Relaxed structures from a DFT study of an adlayer of Al(CH3) on Al-terminated NiAl(100)

They can include metastable forms and reference structures, such as a clean host or a free molecule. Learned potentials proposed many of the starting structures, and made any amorphous part.

A slab (Al60C12H36Ni36), relaxed in rev-vdW-DF2 with the first 48 atoms held:
144
Lattice="10.3862 0 0 -3.9947 9.5872 0 0 0 27.5" pbc="T T F"
Al 1.997 0.4 6
Al 5.992 1.198 6
Al -0.399 1.997 6
Al 3.595 2.796 6
Al 7.59 3.595 6
Al 1.198 4.394 6
Al 5.193 5.193 6
Al -1.198 5.992 6
Al 2.796 6.791 6
Al 6.791 7.59 6
Al 0.399 8.389 6
Al 4.394 9.188 6
Ni 0 0 7.44
Ni 3.995 0.799 7.44
Ni 7.989 1.598 7.44
Ni 1.598 2.397 7.44
Ni 5.593 3.196 7.44
Ni -0.799 3.995 7.44
Ni 3.196 4.794 7.44
Ni 7.19 5.593 7.44
Ni 0.799 6.392 7.44
Ni 4.794 7.19 7.44
Ni -1.598 7.989 7.44
Ni 2.397 8.788 7.44
Al 1.997 0.4 8.881
Al 5.992 1.198 8.881
Al -0.399 1.997 8.881
Al 3.595 2.796 8.881
Al 7.59 3.595 8.881
Al 1.198 4.394 8.881
Al 5.193 5.193 8.881
Al -1.198 5.992 8.881
Al 2.796 6.791 8.881
Al 6.791 7.59 8.881
Al 0.399 8.389 8.881
Al 4.394 9.188 8.881
Ni 0 0 10.321
Ni 3.995 0.799 10.321
Ni 7.989 1.598 10.321
Ni 1.598 2.397 10.321
Ni 5.593 3.196 10.321
Ni -0.799 3.995 10.321
Ni 3.196 4.794 10.321
Ni 7.19 5.593 10.321
Ni 0.799 6.392 10.321
Ni 4.794 7.19 10.321
Ni -1.598 7.989 10.321
Ni 2.397 8.788 10.321
Al 5.987 1.193 11.732
Al -0.378 1.999 11.739
Al 3.582 2.781 11.731
Al 7.604 3.604 11.724
Al 1.194 4.378 11.742
Al 5.201 5.217 11.721
Al -1.209 5.99 11.726
Al 2.797 6.801 11.728
Al 6.782 7.587 11.73
Al 0.393 8.398 11.734
Al 4.395 9.168 11.729
Al 1.999 0.406 11.752
Ni 8.015 1.572 13.121
Ni 5.614 3.261 13.114
Ni 3.21 4.82 13.121
Ni -0.816 4.019 13.18
Ni 7.173 5.618 13.228
Ni 0.782 6.392 13.164
Ni 4.815 7.174 13.222
Ni -1.631 7.962 13.164
Ni 2.411 8.76 13.198
Ni 6.367 9.557 13.208
Ni 4.016 0.783 13.263
Ni 1.573 2.373 13.318
Al 6.038 1.254 14.546
Al 3.65 2.864 14.498
Al 1.977 0.318 14.605
Al -0.484 1.992 14.624
Al 7.574 3.606 14.617
Al 1.218 4.421 14.614
Al 2.802 6.748 14.641
Al 0.398 8.35 14.608
Al 5.152 5.122 14.73
Al -1.191 6.003 14.671
Al 6.779 7.588 14.732
Al 4.366 9.18 14.673
Al 4.046 0.921 16.366
Al 1.633 2.336 16.397
Al 10.267 0.067 16.639
Al 7.706 1.775 16.584
Al -0.7 3.891 16.603
Al 7.211 5.557 16.579
Al 0.898 6.305 16.56
Al 4.669 7.03 16.608
Al 2.321 8.85 16.569
Al -1.475 8.129 16.667
Al 3.904 3.59 17.03
C 7.127 2.311 18.409
H 6.058 2.094 18.509
C -0.454 3.359 18.537
H 7.267 3.389 18.493
C 0.87 6.035 18.534
C 4.349 6.732 18.549
H -0.741 2.313 18.649
C 7.345 5.765 18.564
C -1.191 8.535 18.632
C 2.361 9.064 18.564
C 6.206 9.583 18.638
H 3.303 6.439 18.684
H 0.6 3.444 18.832
H 1.533 5.204 18.8
H 6.978 6.756 18.849
H -1.526 9.563 18.826
H 5.564 0.16 18.898
H -2.004 5.679 18.905
H -0.136 5.783 18.883
H 4.967 5.919 18.928
H -0.122 8.464 18.852
H 3.32 9.487 18.873
H 9.2 0.234 19.023
C 3.969 3.549 19.022
H 6.472 8.587 19.009
H 0.521 0.716 19.07
H 6.748 5.033 19.122
H 1.179 6.912 19.1
H 2.257 8.124 19.101
H 7.653 1.842 19.249
H -1.057 3.942 19.245
H 4.538 7.619 19.162
H 3.745 2.516 19.326
H -1.748 7.826 19.262
H 4.942 3.828 19.446
H 3.203 4.203 19.462
H 1.668 1.426 20.979
H 3.394 1.599 21.39
H 6.585 7.933 21.354
H 1.295 8.49 21.388
H 7.639 6.5 21.47
H 0.572 6.863 21.487
C 2.472 1.05 21.633
Al -1.301 8.679 21.583
C -2.888 7.534 21.824
C 0.488 7.899 21.849
H 2.19 1.349 22.659
H -3.102 7.466 22.906
H 0.705 7.87 22.933

A slab (Al60C12H36Ni36), relaxed in rev-vdW-DF2 with the first 48 atoms held:
144
Lattice="10.3862 0 0 -3.9947 9.5872 0 0 0 27.5" pbc="T T F"
Al 1.997 0.4 6
Al 5.992 1.198 6
Al -0.399 1.997 6
Al 3.595 2.796 6
Al 7.59 3.595 6
Al 1.198 4.394 6
Al 5.193 5.193 6
Al -1.198 5.992 6
Al 2.796 6.791 6
Al 6.791 7.59 6
Al 0.399 8.389 6
Al 4.394 9.188 6
Ni 0 0 7.44
Ni 3.995 0.799 7.44
Ni 7.989 1.598 7.44
Ni 1.598 2.397 7.44
Ni 5.593 3.196 7.44
Ni -0.799 3.995 7.44
Ni 3.196 4.794 7.44
Ni 7.19 5.593 7.44
Ni 0.799 6.392 7.44
Ni 4.794 7.19 7.44
Ni -1.598 7.989 7.44
Ni 2.397 8.788 7.44
Al 1.997 0.4 8.881
Al 5.992 1.198 8.881
Al -0.399 1.997 8.881
Al 3.595 2.796 8.881
Al 7.59 3.595 8.881
Al 1.198 4.394 8.881
Al 5.193 5.193 8.881
Al -1.198 5.992 8.881
Al 2.796 6.791 8.881
Al 6.791 7.59 8.881
Al 0.399 8.389 8.881
Al 4.394 9.188 8.881
Ni 0 0 10.321
Ni 3.995 0.799 10.321
Ni 7.989 1.598 10.321
Ni 1.598 2.397 10.321
Ni 5.593 3.196 10.321
Ni -0.799 3.995 10.321
Ni 3.196 4.794 10.321
Ni 7.19 5.593 10.321
Ni 0.799 6.392 10.321
Ni 4.794 7.19 10.321
Ni -1.598 7.989 10.321
Ni 2.397 8.788 10.321
Al 2.001 0.414 11.739
Al 5.98 1.194 11.744
Al -0.408 1.996 11.749
Al 3.598 2.784 11.738
Al 7.593 3.6 11.736
Al 1.204 4.382 11.733
Al 5.209 5.196 11.748
Al -1.198 5.987 11.722
Al 2.809 6.807 11.741
Al 6.779 7.58 11.733
Al 0.403 8.395 11.729
Al 4.378 9.188 11.756
Ni 3.228 4.799 13.129
Ni 0.804 6.403 13.097
Ni -1.612 7.986 13.133
Ni 6.385 9.566 13.118
Ni 4.032 0.772 13.221
Ni 7.901 1.624 13.205
Ni 1.593 2.392 13.219
Ni 5.625 3.19 13.207
Ni -0.797 4.006 13.152
Ni 7.21 5.588 13.189
Ni 4.804 7.185 13.213
Ni 2.372 8.798 13.194
Al 3.612 2.794 14.528
Al 2.02 0.319 14.59
Al -0.461 1.974 14.577
Al 1.229 4.447 14.593
Al -1.212 6 14.588
Al 2.779 6.74 14.629
Al 6.845 7.58 14.638
Al 0.367 8.378 14.613
Al 4.351 9.247 14.618
Al 7.626 3.599 14.663
Al 5.217 5.159 14.684
Al 5.966 1.25 14.8
Al 1.657 2.305 16.319
Al 0.583 6.477 16.426
Al 4.851 7.245 16.406
Al -3.948 9.579 16.414
Al -0.724 3.931 16.482
Al 2.329 8.759 16.505
Al 4.027 3.833 16.865
Al 6.646 4.249 17.033
H 2.927 5.651 17.493
Al 5.511 1.75 17.693
H 8.869 0.752 18.203
H 1.746 4.569 18.235
C 9.912 0.412 18.284
Al 2.972 1.266 18.324
C 2.788 4.895 18.297
C -0.033 6.87 18.261
H -0.083 7.963 18.28
C -0.42 3.637 18.443
H -1.056 6.492 18.351
C 5.126 7.034 18.358
C 2.408 8.583 18.505
H 0.556 3.163 18.625
H 6.19 7.202 18.556
H 0.115 1.241 18.684
H 7.709 5.946 18.744
H 4.896 6.017 18.676
H -1.173 2.939 18.822
C 7.232 4.961 18.798
H 2.499 7.522 18.76
H -2.119 8.772 18.832
H 3.264 9.12 18.922
H -0.466 4.557 19.034
H 4.548 7.722 18.973
H 1.5 8.96 18.989
H 5.959 9.174 18.997
H 0.553 6.529 19.124
H 2.913 5.524 19.198
H 7.92 4.272 19.287
H 7.622 1.725 19.351
C 6.537 1.875 19.443
Al 3.752 3.462 19.537
H 6.363 5.057 19.454
C -1.682 9.349 19.664
H 6.4 2.851 19.926
H 6.163 1.107 20.135
H -0.856 8.758 20.078
H -2.523 9.315 20.395
Al 2.337 1.595 20.911
H -0.278 1.849 20.877
H 4.882 5.429 20.896
C 4.455 4.438 21.111
C 0.545 2.119 21.553
H 0.479 3.207 21.719
H 5.195 3.853 21.675
H 4.668 0.783 21.812
H 3.593 4.598 21.785
C 3.69 1.048 22.242
H 0.357 1.634 22.526
H 3.321 0.164 22.792
H 3.861 1.841 22.988

A slab (Al60C12H36Ni36), relaxed in rev-vdW-DF2 with the first 48 atoms held:
144
Lattice="10.3862 0 0 -3.9947 9.5872 0 0 0 27.5" pbc="T T F"
Al 1.997 0.4 6
Al 5.992 1.198 6
Al -0.399 1.997 6
Al 3.595 2.796 6
Al 7.59 3.595 6
Al 1.198 4.394 6
Al 5.193 5.193 6
Al -1.198 5.992 6
Al 2.796 6.791 6
Al 6.791 7.59 6
Al 0.399 8.389 6
Al 4.394 9.188 6
Ni 0 0 7.44
Ni 3.995 0.799 7.44
Ni 7.989 1.598 7.44
Ni 1.598 2.397 7.44
Ni 5.593 3.196 7.44
Ni -0.799 3.995 7.44
Ni 3.196 4.794 7.44
Ni 7.19 5.593 7.44
Ni 0.799 6.392 7.44
Ni 4.794 7.19 7.44
Ni -1.598 7.989 7.44
Ni 2.397 8.788 7.44
Al 1.997 0.4 8.881
Al 5.992 1.198 8.881
Al -0.399 1.997 8.881
Al 3.595 2.796 8.881
Al 7.59 3.595 8.881
Al 1.198 4.394 8.881
Al 5.193 5.193 8.881
Al -1.198 5.992 8.881
Al 2.796 6.791 8.881
Al 6.791 7.59 8.881
Al 0.399 8.389 8.881
Al 4.394 9.188 8.881
Ni 0 0 10.321
Ni 3.995 0.799 10.321
Ni 7.989 1.598 10.321
Ni 1.598 2.397 10.321
Ni 5.593 3.196 10.321
Ni -0.799 3.995 10.321
Ni 3.196 4.794 10.321
Ni 7.19 5.593 10.321
Ni 0.799 6.392 10.321
Ni 4.794 7.19 10.321
Ni -1.598 7.989 10.321
Ni 2.397 8.788 10.321
Al 2.005 0.393 11.708
Al -0.414 2.001 11.727
Al 3.598 2.794 11.718
Al 7.572 3.586 11.729
Al 1.188 4.421 11.743
Al 5.19 5.183 11.718
Al -1.179 6.002 11.743
Al 6.799 7.591 11.71
Al 6.002 1.183 11.759
Al 2.787 6.811 11.769
Al 0.43 8.383 11.769
Al 4.372 9.183 11.759
Ni 0.021 0.006 13.13
Ni 1.592 2.378 13.115
Ni -0.857 4.002 13.139
Ni 3.22 4.746 13.142
Ni 7.17 5.588 13.136
Ni 3.972 0.836 13.164
Ni 8 1.614 13.237
Ni 5.572 3.191 13.188
Ni 4.869 7.158 13.163
Ni -1.61 7.997 13.15
Ni 0.801 6.422 13.367
Ni 2.401 8.853 13.392
Al 2.928 6.733 14.539
Al 1.98 0.409 14.593
Al -0.329 2.023 14.643
Al 1.2 4.289 14.554
Al -1.268 5.995 14.622
Al 6.839 7.569 14.634
Al 0.268 8.492 14.618
Al 4.529 9.181 14.616
Al 5.962 1.324 14.665
Al 3.568 2.736 14.688
Al 7.591 3.605 14.667
Al 5.211 5.121 14.668
Al 0.887 6.377 16.215
Al 2.478 8.772 16.292
Al 3.107 4.672 16.508
Al 7.187 5.553 16.532
Al 4.773 7.154 16.548
Al 8.183 1.576 16.557
Al -0.676 4.063 16.575
Al -3.758 9.481 16.558
Al 2.727 1.4 16.946
Al 5.369 1.367 17.345
Al 0.153 8.593 17.495
C 3.627 4.583 18.412
C -3.461 8.8 18.413
C 8.419 1.628 18.545
C -0.181 4.397 18.486
C 7.224 5.393 18.517
C 4.174 7.519 18.461
H 6.65 7.746 18.477
H 0.885 4.17 18.605
H 4.564 5.119 18.568
H 3.143 7.168 18.607
H -2.388 8.848 18.631
H 0.838 1.811 18.744
C 1.931 1.817 18.742
H 3.826 3.545 18.672
H -0.315 5.464 18.708
H 4.22 8.595 18.66
H 9.484 1.65 18.802
H 7.404 4.345 18.792
H 7.972 0.756 19.034
H 7.955 2.516 18.986
H 6.287 5.695 18.997
H -2.359 5.999 18.955
H 2.874 4.985 19.102
H 2.245 2.776 19.155
H -0.739 3.822 19.234
H 4.837 7.014 19.183
H 6.395 9.343 19.205
C 5.458 1.917 19.267
H 2.263 1.034 19.44
C -0.05 8.092 19.421
H 5.862 2.919 19.459
H -0.902 7.433 19.639
H 4.44 1.876 19.682
H 0.87 7.578 19.741
H 6.064 1.186 19.819
H -0.157 9.002 20.032
H 1.906 5.926 21.125
H 6.697 7.491 21.22
H 8.234 0.214 21.342
H 2.545 9.238 21.33
H 3.199 4.769 21.536
H 6.315 5.766 21.464
Al 4.133 7.205 21.624
C 2.794 5.768 21.76
C 6.053 6.789 21.774
C 3.538 9.073 21.778
H 2.417 5.737 22.799
H 6.341 6.879 22.837
H 3.44 9.337 22.847

A slab (Al48Ni36), relaxed in rev-vdW-DF2 with the first 48 atoms held:
84
Lattice="10.3862 0 0 -3.9947 9.5872 0 0 0 27.5" pbc="T T F"
Al 1.997 0.4 6
Al 5.992 1.198 6
Al -0.399 1.997 6
Al 3.595 2.796 6
Al 7.59 3.595 6
Al 1.198 4.394 6
Al 5.193 5.193 6
Al -1.198 5.992 6
Al 2.796 6.791 6
Al 6.791 7.59 6
Al 0.399 8.389 6
Al 4.394 9.188 6
Ni 0 0 7.44
Ni 3.995 0.799 7.44
Ni 7.989 1.598 7.44
Ni 1.598 2.397 7.44
Ni 5.593 3.196 7.44
Ni -0.799 3.995 7.44
Ni 3.196 4.794 7.44
Ni 7.19 5.593 7.44
Ni 0.799 6.392 7.44
Ni 4.794 7.19 7.44
Ni -1.598 7.989 7.44
Ni 2.397 8.788 7.44
Al 1.997 0.4 8.881
Al 5.992 1.198 8.881
Al -0.399 1.997 8.881
Al 3.595 2.796 8.881
Al 7.59 3.595 8.881
Al 1.198 4.394 8.881
Al 5.193 5.193 8.881
Al -1.198 5.992 8.881
Al 2.796 6.791 8.881
Al 6.791 7.59 8.881
Al 0.399 8.389 8.881
Al 4.394 9.188 8.881
Ni 0 0 10.321
Ni 3.995 0.799 10.321
Ni 7.989 1.598 10.321
Ni 1.598 2.397 10.321
Ni 5.593 3.196 10.321
Ni -0.799 3.995 10.321
Ni 3.196 4.794 10.321
Ni 7.19 5.593 10.321
Ni 0.799 6.392 10.321
Ni 4.794 7.19 10.321
Ni -1.598 7.989 10.321
Ni 2.397 8.788 10.321
Al 1.998 0.4 11.775
Al 5.992 1.199 11.775
Al -0.399 1.997 11.775
Al 3.595 2.796 11.774
Al 7.589 3.595 11.775
Al 1.198 4.393 11.775
Al 5.193 5.194 11.774
Al -1.199 5.992 11.775
Al 2.797 6.791 11.775
Al 6.79 7.59 11.774
Al 0.399 8.389 11.775
Al 4.395 9.188 11.775
Ni 3.995 0.799 13.262
Ni 7.99 1.598 13.263
Ni 1.598 2.395 13.261
Ni 5.591 3.197 13.26
Ni -0.8 3.993 13.261
Ni 3.197 4.793 13.261
Ni 7.189 5.592 13.261
Ni 0.799 6.391 13.254
Ni 4.794 7.191 13.262
Ni -1.599 7.99 13.261
Ni 2.398 8.79 13.261
Ni -3.993 9.586 13.26
Al 1.998 0.4 14.629
Al 5.991 1.2 14.628
Al -0.398 1.995 14.627
Al 3.595 2.796 14.628
Al 7.588 3.596 14.627
Al 1.198 4.394 14.626
Al 5.193 5.194 14.629
Al -1.199 5.991 14.627
Al 2.795 6.791 14.626
Al 6.791 7.589 14.628
Al 0.401 8.387 14.626
Al 4.396 9.188 14.628
